Calculated properties

Li$_6$Mg$_3$CrGe$_2$O$_{12}$ [P1] by r2SCAN+U => largest longitudinal piezoelectric stress coefficient 1.15 C/m², largest longitudinal piezoelectric strain coefficient 15.2 pC/N, largest piezoelectric shear coefficient 18.5 pC/N, hydrostatic piezoelectric coefficient 2.9 pC/N, largest transverse coefficient e31,f of a clamped film 0.99 C/m²
κ-Ga$_2$O$_3$ by DFT (PBEsol) => largest longitudinal piezoelectric stress coefficient 1.00 C/m², largest longitudinal piezoelectric strain coefficient 8.2 pC/N, largest longitudinal piezoelectric voltage coefficient 44.8 mV m/N, largest piezoelectric shear coefficient 17.6 pC/N, hydrostatic piezoelectric coefficient 1.3 pC/N, largest coupling of a longitudinal thickness vibration 2.2 %
Li6Mg3CrSi2O12 [P1] by r2SCAN+U => largest longitudinal piezoelectric stress coefficient 1.12 C/m², largest longitudinal piezoelectric strain coefficient 13.7 pC/N, largest piezoelectric shear coefficient 17.0 pC/N, hydrostatic piezoelectric coefficient 2.4 pC/N, largest transverse coefficient e31,f of a clamped film 0.96 C/m²
Rb$_3$KBa$_4$Ti$_4$Nb$_4$O$_{24}$ [R3m] by DFT (PBEsol) => largest longitudinal piezoelectric stress coefficient 7.42 C/m², largest longitudinal piezoelectric voltage coefficient 115.0 mV m/N, hydrostatic piezoelectric coefficient 26.4 pC/N, largest coupling of a longitudinal thickness vibration 51.4 %, least principal strain coefficient in a field along the polar axis 6.5 pC/N, largest coupling of a shear thickness vibration 89.2 %